{"formula": "β-silicon nitride", "sg": "P63/m", "case": "Rh_Si center, charge -2, spin 3/2, about Cs symmetry, nucleus: N with 2 Si at 1.65 Å and 1 Rh at 2.07 Å, 2.07 Å from the atom with the most spin", "xc": "HSE06", "¹⁴N isotropic hyperfine coupling constant [MHz]": 12.3, "¹⁴N anisotropic hyperfine constant b (A∥ = a + 2b) [MHz]": 1.11, "¹⁴N quadrupole coupling constant e²qQ/h [MHz]": -1.75, "quadrupole asymmetry parameter": 0.20, "atomic spin population (Voronoi partitioning) [electrons]": 0.136, "Ns↑ − Ns↓ in the atom's PAW sphere [electrons]": 0.013}
{"formula": "surface reaction Mo(HCl)(NH)(ads) → Mo(NH)(ads) + HCl(ads) on Mo/N-terminated β-Mo2N(001)", "xc": "r²SCAN+rVV10//rev-vdW-DF2", "remark": "this method puts whole depositions too far uphill; the program warned about an electronic state", "ΔE of reaction with adsorbates at infinite separation [eV]": 0.21}
{"formula": "otherwise hydrogen-terminated Si(110) surface", "case": "band of the Si-H stretch of SiH bonded to three Si (2 modes per cell) at the reacting site after the step SiH2Cl2(g) → SiH2Cl* + Cl* (at two bonded surface atoms (bare Si and bare Ge)), cell area 1.3 nm²", "xc": "rev-vdW-DF2", "remark": "the product may have lower forms", "intensity-weighted centroid of the harmonic frequencies [cm⁻¹]": 2106}
{"formula": "polar orthorhombic (Pca21) Hf0.5Zr0.5O2 with Ca on 6.25% of the cation sites and Ta on 12.5% of the cation sites", "case": "σ = 0, Hf13Zr13Ta4Ca2O64 SQS (one configuration), homogeneous P reversal through Pbcm, O anions traversing the metal planes", "xc": "LDA", "remark": "the same calculation in r2SCAN+rVV10 missed its lab check; real films switch at far lower fields", "intrinsic coercive field from the maximum slope of the switching path, forward [MV/cm]": 18.3, "homogeneous-switching coercive field from the path's steepest slope, backward [MV/cm]": 20.7}
{"formula": "bare NiAl(110)", "case": "ordered monolayer of the phosphonic acid C6H2F5O3P (R-PO(OH)2 → RPO3H* + ½ H2, R = pentafluorophenyl), 3.46 molecules per nm², 2 per cell", "xc": "r²SCAN+rVV10 on rev-vdW-DF2 geometries", "remark": "this kind of calculation missed its lab check; such changes were mostly too negative", "Φ_coated − Φ_uncoated [eV]": -0.52}
{"formula": "Si0.5Ge0.5(100) (2×1) reconstruction with one Cl on each atom of the dimers", "case": "etch step (*Ge)(*GeCl)(*Si)SiCl + H(g) → Si-H-Ge, with the radical bridging the two atoms whose bond has parted (H• breaking the Si-Ge back bond, from the Si side), 1.22 nm² surface cell", "xc": "r²SCAN+rVV10", "remark": "not checked against measurements; one random arrangement of the alloy; the product isn't quite the equation's", "lowest reaction energy found among the sites, separated reactants to product [eV]": -0.99}
{"formula": "α-quartz silicon dioxide", "case": "(C_Si–Mg_Si) defect complex, minimum-energy configuration at every charge state", "xc": "DD-r²SCAN", "remark": "depends on the cell's size; not checked against measurements", "relaxation volume ΔV_rel of the 0 charge state [Å3]": -4.0, "slope of the defect formation energy versus biaxial strain in the (001) plane (tensile positive) for charge state 0 [meV/%]": -94, "strain sensitivity of the defect formation energy under [100] uniaxial tensile stress, signed minimum over orientations (q = 0) [meV/%]": -48, "strain derivative of the defect formation energy for uniaxial stress along [100] (tensile strain positive), charge state 0, maximum over defect orientations [meV/%]": -25}
{"formula": "solid Yb2(dme)2(C3HF6O)6 (C3HF6O has SMILES [O-]C(C(F)(F)F)C(F)(F)F)", "case": "crystalline molecular solid, P21/c, 2 formula units per primitive unit cell, crystallographic disorder removed in the model", "xc": "rev-vdW-DF2", "dens. [g/cm3]": 2.313, "lattice repeat distance along the unique axis [angstrom]": 18.069}
{"formula": "non-crystalline InGaZnO4", "case": "O atom (bonded to 1 In and 2 Ga; 2.89 Å from the defect) at an O vacancy holding one H (charge -1; as H on metal; the missing O was bonded to 1 In, 2 Ga and 1 Zn; nearest metals Zn at 1.9 Å, Ga at 1.9 Å, In at 2.5 Å, Ga at 2.9 Å and Ga at 3.1 Å)", "xc": "LAK on r²SCAN geometries", "remark": "such values missed their lab check; a learned potential made the glass; it may ionize in a larger cell; metals trap two of the electrons, and in HSE06 such forms are almost never as stable as charge +1; includes a lasting rearrangement of the glass", "¹⁷O NMR quadrupolar coupling parameter C_Q [MHz]": 4.62}
{"formula": "4H-SiC", "sg": "P63mc", "case": "Si on C's site next to interstitial N, 4H polytype, charge +1, C1 symmetry, local vibrational mode: the 4th highest of 5, mostly of atoms other than the defect's N and Si, in a phonon gap", "xc": "r²SCAN", "remark": "its lab check passed, but had no case like this", "isotopic shift Δν in the harmonic approximation (³⁰Si relative to ²⁸Si at the Si atom of the defect) [cm⁻¹]": -0.8, "¹²C→¹³C isotope shift of the harmonic frequency for one C atom 2.10 Å from the defect's Si [cm⁻¹]": -12.8}
{"formula": "gas-phase protolysis Ni(CH2CHCH2)Cp + CH3C(O)OH → Ni(CH2CHCH2)(CH3C(O)O) + CpH", "xc": "transition-state theory with Eckart tunneling on r²SCAN-D4//ωB97X-D3(BJ)", "remark": "the same calculation in ωB97M-V missed its lab check on rates; part of the path wasn't followed, so the barrier may be higher", "log10 k at 100 °C (high-pressure limit, k in cm³ molecule⁻¹ s⁻¹)": -21.3, "log10 k at 200 °C (high-pressure limit, k in cm³ molecule⁻¹ s⁻¹)": -20.0, "log10 k at 300 °C (high-pressure limit, k in cm³ molecule⁻¹ s⁻¹)": -19.1, "log10 k at 400 °C (high-pressure limit, k in cm³ molecule⁻¹ s⁻¹)": -18.5}
{"formula": "aqueous reaction between the NH2O⁻ anion and SiF3-CH2SiH3 (a cluster analogue of SiC or SiCO) that breaks the Si–C linkage", "case": "3 extra explicit H2O, [etchant] = 1 M, associative pathway", "xc": "ωB97M-V/SMD//B3LYP-D4", "remark": "this method missed its lab check", "relative Gibbs energy of the pre-reactive complex (25 °C, separated reactants as zero) [kJ mol⁻¹]": 27.0, "Gibbs free energy of the first intermediate (adduct) relative to the separated reactants at 25 °C [kJ mol⁻¹]": -51.8, "ΔG_TS2 relative to the free reactants (Si-O bond forming, T = 25 °C) [kJ mol⁻¹]": -13.5, "Gibbs free energy of the second intermediate (adduct) relative to the separated reactants at 25 °C [kJ mol⁻¹]": -21.5, "G_rel of the 3rd TS (3 H transfers, T = 25 °C, separated reactants as reference) [kJ mol⁻¹]": 18.3, "ΔG(INT3, adduct) vs. separated reactants at 25 °C [kJ mol⁻¹]": -23.1}
{"formula": "In-Ga-Zn oxide (amorphous, 1:2:1 metal atomic ratio)", "case": "Ga atom (neighbours O at 1.83, 1.89 and 1.90 Å; H at 1.58 Å; nearest metal Zn at 3.04 Å; 1.58 Å from the defect) at an O vacancy holding one H (charge 0; as H on metal; the missing O was bonded to 2 Ga and 1 Zn; nearest metals Ga at 1.7 Å, Ga at 1.9 Å, Zn at 2.6 Å, Ga at 3.0 Å and Ga at 3.2 Å)", "xc": "HSE06 on r²SCAN geometries", "remark": "not checked against measurements; a learned potential made the glass; it may ionize in a larger cell; this method's Ga and In couplings were 30 to 70% too small in two measured radicals; the isotropic part lacks core polarization; this form is never the stable one in HSE06", "isotropic hyperfine parameter for ⁶⁹Ga [MHz]": 585, "⁶⁹Ga principal hyperfine coupling (smallest in magnitude) [MHz]": 566, "principal ⁶⁹Ga hyperfine coupling constant of intermediate magnitude [MHz]": 567, "principal ⁶⁹Ga hyperfine coupling constant of largest magnitude [MHz]": 624}
{"formula": "wurtzite aluminum nitride", "case": "Se_N center, charge state 0, total spin 1/2, point group approx. Cs", "xc": "PBEsol on HSE06 geometries", "spin population summed over all Al atoms [electrons]": 0.62, "spin population summed over all N atoms [electrons]": 0.38, "spin population summed over all Se atoms [electrons]": 0.00}
{"formula": "an O vacancy near the interface of amorphous HfO2 on monolayer WS2", "case": "3.2 Å into the amorphous HfO2 from interface 1, total charge 0, reaction: among the atoms of the O vacancy + H2, a step that breaks Hf-H and forms Hf-H", "xc": "HISS", "remark": "one path at one site in one model; a more direct path may be much lower; the start was held apart, and is no minimum; a doubtful saddle; no saddle lies above both ends; not checked against measurements", "forward barrier height [eV]": 0.00}
{"formula": "V_O near the SiO2/4H-SiC interface, polar (0001) and (000-1) faces", "case": "5.2 Å into the amorphous SiO2 from interface 1, the Si face, (0001), of 4H-SiC against SiO2, total charge +1, reaction: Si-H-Si → Si-Si + H on a nearby anion", "xc": "HISS", "remark": "one path at one site in one model; not checked against measurements", "forward barrier height [eV]": 2.68}
{"formula": "m-HfO2(-111) fluorinated to 18.3 F per nm²", "case": "reaction Hf(NMe2)3* + F* + Ga(NMe2)3(g) → Hf(NMe2)4* + GaF(NMe2)2(g) at a top Hf atom (originally bonded to 6 F; already out on the surface, 6.3 Å from its lattice site), surface: rebuilt, cell area: 1.31 nm²", "xc": "HSE06-D3(BJ)//r²SCAN+rVV10", "remark": "not checked against measurements; includes a rearrangement of the surface; the surface has many rebuilt forms, and lower ones may exist; the surface is metastable, as it has a lower form", "ΔE_uptake of the ligand [eV]": 0.16}
{"formula": "fluorinated monoclinic HfO2(-111), with 18.3 F per nm²", "case": "one impact of a neutral 25 eV Cl atom, incident along the normal, on a line that passes 1.14 Å from F 1.0 Å above the top and 1.30 Å from Hf 0.5 Å below the top, slab at 0 K, depths below the host's highest atom, negative above it", "xc": "r²SCAN molecular dynamics", "remark": "one trajectory, not a mean", "increase in potential energy at t = 252.4 fs [eV]": 10.74, "increase in potential energy at t = 378.1 fs [eV]": 7.82}
{"formula": "tetragonal tantalum trialuminide", "sg": "I4/mmm", "case": "D0_22, constant P = 4 GPa, tension ∥ [100], other stress components relaxed, stress and strain relative to the hydrostatically compressed cell", "xc": "r²SCAN", "d(Ta–Al) of the most stretched bond at tensile strain ε = 0% [angstrom]": 2.835, "d(Ta–Al) of the most stretched bond at tensile strain ε = 1% [angstrom]": 2.847, "d(Ta–Al) of the most stretched bond at tensile strain ε = 2.5% [angstrom]": 2.865, "d(Ta–Al) of the most stretched bond at tensile strain ε = 5% [angstrom]": 2.895, "d(Ta–Al) of the most stretched bond at tensile strain ε = 7.5% [angstrom]": 2.930, "d(Ta–Al) of the most stretched bond at tensile strain ε = 10% [angstrom]": 2.965}
{"formula": "an O vacancy with added H near the interface of monoclinic HfO2(001) on amorphous SiO2", "case": "0.5 Å into the monoclinic HfO2 from interface 2", "xc": "HISS", "remark": "one site in one model; the passivant doesn't stay bonded at the defect; includes a wider rearrangement of the stack; its depth differs with its charge; the same calculation in HSE06 missed its lab check", "ε(+3/+1) − E_VBM (monoclinic HfO2) [eV]": 3.15}
{"formula": "metal-insulator-metal stack (monoclinic HfO2(010), W(110) electrodes, O excess of 5.6 atoms/nm²)", "case": "O atom (bonded to 1 W at 1.96 Å and 2 Hf at 2.04 to 2.36 Å; 2.4 Å from the defect's centre; 2.2 Å into the monoclinic HfO2(010) from the electrode's outer plane) at interstitial O (1.3 Å outside the electrode's outer plane) in a stack", "xc": "r²SCAN ΔSCF", "remark": "atoms' shifts narrowly missed their lab check; one small model of the interface", "XPS binding-energy shift of O 1s from the same atom's defect-free value [eV]": -0.22}
{"formula": "wurtzite zinc(II) oxide", "case": "Rh_Zn center, charge +1, spin 1, about C3v symmetry, nucleus: Zn with 4 O at 1.94 to 2.01 Å, 2.99 Å from the atom with the most spin, mean of 3 alike", "xc": "HSE06", "remark": "the isotropic part lacks core polarization", "⁶⁷Zn Fermi contact parameter a [MHz]": -1.80, "⁶⁷Zn dipolar hyperfine coupling T (A∥ = a_iso + 2T) [MHz]": 0.12}
{"formula": "non-crystalline Ga2O3", "case": "O atom (bonded to 3 Ga; 2.65 Å from the defect) at an O vacancy with one H 2.6 Å away (charge -1; as H on metal; the missing O was bonded to 4 Ga; the metals nearest to the vacant site are Ga at 1.5 Å, Ga at 1.8 Å, Ga at 2.3 Å, Ga at 2.3 Å and Ga at 3.3 Å)", "xc": "LAK on r²SCAN geometries", "remark": "such values missed their lab check; a learned potential made the glass; metals trap two of the electrons", "¹⁷O NMR quadrupolar coupling parameter C_Q [MHz]": -3.74}
{"formula": "bare GaAs (110) substrate", "case": "surface Ga atom (bonded to 3 As, and to S of the adsorbate; 0.2 Å below the adsorbate-free surface's top heavy atom) beside the adsorbed product of the step H2S → SH* + H* (H2S dissociates at a bond to H), surface coverage 0.74 nm⁻²", "xc": "PBEsol ΔSCF on r²SCAN+rVV10 geometries", "remark": "its lab check passed, but had no case like this; its calibration, in a metal, may not carry over; the product may have lower forms", "BE(Ga 2p3/2) relative to E_vac of the surface prior to adsorption (single-line experimental calibration) [eV]": 1121.61}